When the (0001) surface of Zn2GaCr3Te8 (R-3m) (ending in half a plane of Ga over Zn) is calculated with r2SCAN+rVV10, the mean of the two principal surface stresses (tension positive) is 0.2 N/m.
When the (010) surface of CuSe2 (Pnnm) (ending in Se over Cu) is calculated with r2SCAN, the mean of the two principal surface stresses (tension positive) is 1.6 N/m.
We ran r2SCAN on the (101̄1) surface plane of tin triphosphide (SnP₃) (R3̄m, no. 166) (terminated by SnP over 2 P) and found that its mean of the two principal surface stresses (tension positive) is 0.4 N/m.
When the (0 0 1) surface plane of kotoite-type cadmium orthoborate (terminated by Cd over 2 O) is calculated with r2SCAN, the mean of the two principal surface stresses (tension positive) is -0.4 N/m.
When the (1 1 0) surface plane of CaNiSi₂ (Cmcm, no. 63) (terminated by Ca over Si) is calculated with r2SCAN, the mean of the two principal surface stresses (tension positive) is 1.1 N/m.
When the (0 0 1) surface plane of monoclinic lanthanum tantalate (terminated by O over La) is calculated with r2SCAN, the mean of the two principal surface stresses (tension positive) is 1.5 N/m.
When the (1 1 1) surface plane of Ba₃Sn₅ (Cmcm, no. 63) (terminated by Ba over Ba and Sn) is calculated with r2SCAN, the mean of the two principal surface stresses (tension positive) is 0.2 N/m.
We ran r2SCAN on the (100) surface of BaTeF6 (Fdd2) (ending in F over F and Ba) and found that its mean of the two principal surface stresses (tension positive) is 0.4 N/m.
When the (1 1 0) surface plane of SrNiGe₂ (Cmcm, no. 63) (terminated by Sr over Ge) is calculated with r2SCAN, the mean of the two principal surface stresses (tension positive) is 1.2 N/m.
We ran r2SCAN on the (1 0 0) surface plane of rock salt thulium arsenide (terminated by TmAs over TmAs) and found that its mean of the two principal surface stresses (tension positive) is 1.4 N/m.
We ran r2SCAN on the (1 0 0) surface plane of Pd₅SnAs (P4/mmm, no. 123) (terminated by a half-occupied layer of Pd₂Sn over Pd₃As) and found that its mean of the two principal surface stresses (tension positive) is 0.8 N/m.
When the (1 0 3) surface plane of HoCo₂Ge₂ (I4/mmm, no. 139) (terminated by Co over Ge) is calculated with r2SCAN, the mean of the two principal surface stresses (tension positive) is 0.4 N/m.
We ran r2SCAN+rVV10 on the (0 1 0) surface plane of sodium tetrabromogallate (NaGaBr₄) (Pnma, no. 62) (terminated by a half-occupied layer of Br over NaGaBr₂) and found that its mean of the two principal surface stresses (tension positive) is 0.0 N/m.
When the (10-11) surface of Sc5Si3 (P63/mcm) (ending in half a plane of Sc over Si) is calculated with r2SCAN, the mean of the two principal surface stresses (tension positive) is 1.0 N/m.
When the (01-15) surface of Sr3Cr2O8 (R-3m) (ending in O over 2 O) is calculated with r2SCAN, the mean of the two principal surface stresses (tension positive) is 0.9 N/m.
When the (1 1 1) surface plane of C₁₈H₃₀CdN₄O₆S₂ (P1̄, no. 2) (terminated by 2 H over OH (out of OH₂), H (out of OH₂) and C) is calculated with r2SCAN+rVV10, the mean of the two principal surface stresses (tension positive) is 0.1 N/m.